Computed values

Formula, Symmetry, System, Theory, Remark, Substitutional energy [eV]
InAlP2, Aem2, "Cd substituting for In (site 1 of 2), 1 in 8", HSE06, doubtful: it includes the strain energy of another functional's geometry, 1.5
FeAl6Si2, P-62m, "Ge substituting for Si, 1 in 6", PET-OMAD-S (machine-learned potential), -, 0.0
zinc blende InAs, -, "substitutional Te impurity at the In site (TeIn), 1 of 16 replaced", vdW-DF3-opt2, doubtful, 2.3
Hg2Mo2O7, P-1, "substitutional W impurity at the Mo site (WMo) (site 1 of 2), 1 of 8 replaced", PBEsol, doubtful: two programs disagree under PBEsol, -0.8
ZrNiGa, P-62m, "substitutional Hf impurity at the Zr site (HfZr), 1 of 9 replaced", PBEsol, -, 0.1
Lu2ScAlO6, R3, "substitutional Zr impurity at the Sc site (ZrSc), 1 of 4 replaced", HSE06, -, 1.9
Ti2Rh, I4/mmm, "substitutional Sn impurity at the Ti site (SnTi), 1 of 18 replaced", PBEsol, -, 0.1
MgScIrNi, F-43m, "substitutional Fe impurity at the Ir site (FeIr), 1 of 8 replaced", N12, doubtful: it includes the strain energy of another functional's geometry, 1.9
MgScCu2, P4/mmm, "Zn substituting for Cu, 1 in 16", SevenNet-0 (machine-learned potential), -, -0.2
Ti3MoGa2, P4/mmm, "substitutional Al impurity at the Ga site (AlGa), 1 of 8 replaced", r2SCAN, -, 0.2
Ba3PtAs4, C2/m, "substitutional Au impurity at the Pt site (AuPt), 1 of 5 replaced", PET-OMat-S (machine-learned potential), -, 0.8
cubic antiperovskite Ca3GeO, Pm-3m, "Sc substituting for Ca, 1 in 24", MS-PBEl, doubtful: it includes the strain energy of another functional's geometry, 0.6